With PBEsol on HSE06 geometries, we obtain for an O vacancy (charge 0; 1.8 Å into the amorphous ZrO2 from the interface; nearest its centre are Zr at 2.1 Å, Zr at 2.2 Å and O at 2.3 Å) in a stack of non-crystalline ZrO2 layer over a non-crystalline Al2O3 underlayer (remark: atoms' shifts narrowly missed their lab check; one small model of the interface) an initial-state O 1s binding-energy shift caused by the defect (one atom 2.5 Å from the defect's centre, the higher in value of 2 sorts there) of 0.35 eV, an initial-state Zr 3d binding-energy shift caused by the defect (one atom 2.7 Å from the defect's centre) of -0.30 eV, an initial-state O 1s binding-energy shift caused by the defect (one atom 2.7 Å from the defect's centre) of 0.01 eV, an initial-state O 1s binding-energy shift caused by the defect (one atom 3.0 Å from the defect's centre, the lower in value of 2 sorts there) of 0.01 eV, an initial-state O 1s binding-energy shift caused by the defect (mean over 2 atoms 3.0 Å from the defect's centre, the higher in value of 2 sorts there) of 0.10 eV and an initial-state O 1s binding-energy shift caused by the defect (one atom 3.1 Å from the defect's centre) of 0.02 eV.

Calculations on a Zn atom (bonded to 4 O; 2.61 Å from the defect) at interstitial H (charge -1; as a hydroxyl; nearest metals Zn at 2.5 Å, Zn at 2.6 Å, Zn at 2.7 Å, Zn at 2.7 Å and In at 2.9 Å) in amorphous indium-zinc oxide (1:3 In:Zn) with r2SCAN meta-GGA (remark: such values missed their lab check; a learned potential made the glass; it may ionize in a larger cell; metals trap two of the electrons, and in HSE06 such forms are almost never as stable as charge +1; includes a lasting rearrangement of the glass) yield a quadrupole coupling C_Q of ⁶⁷Zn of 27.6 MHz and a field-gradient asymmetry η of 0.65.

Calculations on rhenium substituting for titanium (ReTi) in rutile TiO2 (charge 0, spin 3/2, about D2h symmetry, nucleus: Ti with 6 O at 1.92 to 2.00 Å, 2.99 Å from the atom with the most spin, mean of 2 alike) with PBEsol on HSE06 geometries (remark: hardly checked against measurements for such a metal; much of the isotropic part may be the PAW potential's error; the orbital term is left out, and may be large) yield an isotropic ⁴⁷Ti hyperfine coupling a of -2.52 MHz.

Calculations on the recoil ejection of Al(NH2) from the surface of mixed NH2/NH3-terminated AlN(0001), 3:1 NH2:NH3 over the top Al atoms (E_recoil = 13.92 eV applied to Al(NH2) as a whole along the outward surface normal, 3 Al-N surface bonds, Al 2.42 Å below the topmost atom, 1.00 nm² cell, 0 K, single trajectory, desorbing fragment = kicked atoms and any ligands dragged along, minus those lost) with r2SCAN molecular dynamics (remark: may be off, as the trajectory didn't conserve energy well) yield a magnetic moment within the departing fragment's atomic spheres (at 6.83 fs) of 0.00 μB, a magnetic moment within the departing fragment's atomic spheres (at 13.69 fs) of 0.00 μB, a magnetic moment within the departing fragment's atomic spheres (at 22.43 fs) of 0.00 μB, a magnetic moment within the departing fragment's atomic spheres (at 34.38 fs) of 0.00 μB, a magnetic moment within the departing fragment's atomic spheres (at 50.88 fs) of 0.30 μB and a magnetic moment within the departing fragment's atomic spheres (at 73.38 fs) of 0.28 μB.

Calculations on a Si atom (in SiH3; bonded to 3 H, and to Si of the surface) of reacted Si2H6 (split into SiH3 (on Si) and H4OSi (with OH from the slab, with no bond to the surface)) on (100) surface of Si0.5Ge0.5 with each dimer capped by OH at silicon and H at germanium, the groups alternating sides along the row (adsorbed at a surface density of 0.82 × 10¹⁴ per cm²) with r2SCAN on r2SCAN+rVV10 geometries (remark: one random arrangement of the alloy; other products may be lower) yield a Bader charge of Si (ground state) of 1.89 e, a Bader charge of Si (with the core hole, counting its charge) of 0.85 e and an adsorbate's gain of Bader electrons with the core hole (which overstates the charge transfer) of 0.81.

Calculations on the gas-phase protolysis MoO2(acac)2 + HCOOH → MoO2(HCOO)(acac) + Hacac (Hacac: acetylacetone (enol), acac: acetylacetonate) with PW6B95-D3(BJ)//ωB97X-D3(BJ) (remark: the same calculation in ωB97M-V missed its lab check on activation energies; the saddle lies below the separated products) yield an activation enthalpy at 298 K (from separated reactants, singlet path) of -7.6 kJ/mol.

With r2SCAN+rVV10, we obtain for the band of the Si-O stretch of O bonded to Hf and Si (mixed with the Hf-O stretch of O bonded to Hf and Si; one mode per cell) at the reacting site before the step O-HfCl3* + MeNH2 → O-HfCl2(NHMe)* + HCl (earlier: HfCl4 binds at O-H and loses Cl as HCl) on hydroxylated α-cristobalite SiO2(101) (single silanols, 4.9 OH/nm²) (in-plane cell area of 1.6 nm²) a mean length of the stretching bonds of 1.620 Å, a Cartesian force constant between the bond's two atoms (along the bond) of 23.5 eV/Å² and a share of the named motion in the band of 53 %.

Calculations on the S-decorated V_O near the interface between the (001) face of monoclinic HfO2 and amorphous SiO2 (0.7 Å from interface 1 in m-HfO2) with HSE06 hybrid DFT (remark: one site in one model; the defect moves or rebonds away from this site; its depth differs with its charge) yield a net spin moment (charge state +4) of 0.00 μB, a length of the S atom's shortest bond, to O (charge state +4) of 1.555 Å and an intrinsic atomic orbital (IAO) charge of the S atom (charge state +4) of 0.99 e.